DFT results

N12-SX run on KYO2 [No. 194], (11-20) facet, film 3.4 angstroms in thickness finished: electron affinity = 1.24 eV
GGA-PBEsol run on MgNi2Si2 [No. 139], (100) facet, film 11.4 angstroms in thickness finished: surface energy = 1.54 J/m2
r²SCAN run on Sr3Ca2Al5Sn [P-6m2], neutral H interstitial, 33-atom cell, from the pure elements finished: defect formation energy = -0.36 eV
GGA-PBEsol run on ZnReF6 [R-3] finished: elastic constant C44 = 35.66 GPa, largest spin moment on one atom = 1.709 μB, Poisson's ratio (Hill average) = 0.142, longitudinal speed of sound in a polycrystal = 3.037 km/s, transverse speed of sound in a polycrystal = 1.962 km/s, elastic Debye temperature = 270.3 K
GGA-PBEsol run on Cr5Mn [No. 65] finished: volume = 11.0 Å³/atom
r²SCAN run on In2GaP2As [No. 164], (11-20) facet, film 9.5 angstroms in thickness finished: mean distance to the nearest neighbour = 2.560 Å, distance between the film's outermost nuclei = 8.396 Å, shortest distance between two atoms = 2.359 Å
LDA run on InGa7P8 [Amm2], neutral Ga vacancy (site 3 of 4), 32-atom cell finished: calculated widest gap near the Fermi level = 0.975 eV, calculated gap between filled and empty levels = 0.000 eV
GGA-PBEsol run on La2NiAu2 [No. 12] finished: energy of formation = -0.64 eV/atom
HSE run on Al4CO4 [Cmc21], S substituting for O (site 2 of 3), 6.25% S finished: lattice constant a = 5.814 Å, lattice constant b = 8.592 Å, lattice constant c = 9.139 Å, mean distance from the doped site to its 3 nearest neighbours = 2.194 Å, change in volume per atom = 2.310 %
EAM (force field) run on Ag4Al5 [No. 139] finished: elastic constant C44 = 38.65 GPa, Poisson's ratio (Hill average) = 0.369, longitudinal speed of sound in a polycrystal = 4.789 km/s, transverse speed of sound in a polycrystal = 2.182 km/s, elastic Debye temperature = 286.6 K
r²SCAN run on W2IrPt [No. 123], neutral Pt-on-W antisite defect, 36-atom supercell finished: mean outward shift of the defect site's first shell of neighbours = 0.031 Å, largest shift of a host atom = 0.042 Å
GGA-PBEsol run on La2YScO6 [No. 146], Sr dopant on a La site (site 2 of 2), on 1 of 6 sublattice sites (remark: doubtful: the moment doesn't fit the electron count, so bands are partly filled on this k-mesh) finished: calculated widest gap near the Fermi level = 3.923 eV, calculated gap between filled and empty levels = 0.000 eV
HSE run on Pb4CdSTe4 [No. 166], (11-20) facet, film 4.4 angstroms in thickness finished: mean distance to the nearest neighbour = 2.879 Å, distance between the film's outermost nuclei = 2.637 Å, shortest distance between two atoms = 2.693 Å
HSE run on Ge2Si5 [I-4m2], Sn substituting for Ge (site 2 of 2), 25% Sn finished: lattice constant a = 3.934 Å, lattice constant c = 39.00 Å, mean distance from the doped site to its 4 nearest neighbours = 2.555 Å, change in volume per atom = 3.409 %
TASK run on Cs2LiIrBr6 [No. 164] finished: calculated smallest direct gap = 2.542 eV
PBEsol+SOC run on UPS [No. 129], (100) facet, film 3.7 angstroms in thickness finished: net moment = 0.79 μB/atom
r²SCAN run on PtAu3In2 [No. 12] finished: lattice constant a = 13.35 Å, lattice constant b = 3.489 Å, lattice constant c = 10.54 Å, density = 14.59 g/cm³, mean distance to the nearest neighbour = 2.788 Å, β of the conventional cell = 109.7 °
r²SCAN run on Co4PtNi4 [No. 139] finished: volume = 11.2 Å³/atom
HSE run on SrIr2In2 [No. 129], (100) facet, film 6.7 angstroms in thickness (remark: doubtful: it includes the strain energy of another functional's geometry) finished: surface energy = 1.10 J/m2
GGA-PBEsol run on LaH2F [No. 186] finished: energy of mixing from LaF3 and LaH3 in the P63/mmc structure = 31.50 meV/atom
HSE run on ordered Ga0.8Al0.2As0.4Sb0.6 [No. 8] finished: calculated widest gap near the Fermi level = 1.048 eV, calculated gap between filled and empty levels = 1.048 eV
r2SCAN+rVV10 run on Hf2MoRu [No. 123], Mn dopant on a Ru site, on 1 of 8 sublattice sites finished: substitution energy = 1.89 eV
r²SCAN run on MgScNb2N4 [No. 10] finished: density of states within about 0.4 eV of the Fermi level = 0.342 states/eV per atom
GGA-PBEsol run on MgCu2SiSe3Te [No. 8], (010) facet, film 8.2 angstroms in thickness finished: calculated band gap = 1.59 eV
HISS run on HfTaCN [R-3m], (11-20) surface, 6.3 Å film finished: work function = 3.49 eV
r²SCAN run on HgGeF6 [No. 148], Ag dopant on a Hg site, on 1 of 4 sublattice sites finished: lattice constant a = 5.090 Å, lattice constant c = 14.18 Å, mean distance from the doped site to its 6 nearest neighbours = 2.237 Å, change in volume per atom = -1.061 %
r2SCAN+D3(BJ)+SOC run on Al6Ge5 [No. 167], Ru dopant on an Al site, on 1 of 24 sublattice sites (remark: doubtful: it includes the strain energy of another functional's geometry) finished: substitution energy = 1.16 eV
PET-OMat-S (machine-learned potential) run on BaIrP [No. 64] finished: volume = 25.3 Å³/atom
r²SCAN run on ZnGeO3 ilmenite, Ta dopant on a Zn site, 12.5% Ta doping finished: lattice constant a = 5.063 Å, lattice constant c = 13.97 Å, mean distance from the doped site to its 3 nearest neighbours = 1.965 Å, change in volume per atom = 4.776 %
LDA run on Zn6SeTe5 [No. 6], neutral Te vacancy (site 4 of 5), supercell size: 24 atoms, reference: pure elements (remark: doubtful: it includes the strain energy of another functional's geometry) finished: defect formation energy = 3.71 eV
r²SCAN run on Sc2HfZr3Al6 [Imm2] finished: volume = 19.1 Å³/atom
HSE12 run on Mn2As2O7 [No. 12] (remark: not the ground state) finished: largest spin moment on one atom = 4.634 μB